We ran HSE06 on a native O interstitial adjacent to a native O interstitial (O(i)–O(i)) in monoclinic hafnium dioxide (P21/c, no. 14) (charge -1, spin 1/2, about C1 symmetry, nucleus: Hf with 8 O at 2.05 to 2.33 Å, 2.16 Å from the atom with the most spin) (remark: this charge is never the stable one; the isotropic part lacks core polarization) and found that its hafnium-177 hyperfine interaction tensor eigenvalue closest to zero is -19.1 MHz, its ¹⁷⁷Hf A-tensor eigenvalue of intermediate magnitude is -20.2 MHz and its largest-magnitude principal value of the ¹⁷⁷Hf hyperfine tensor is -21.6 MHz.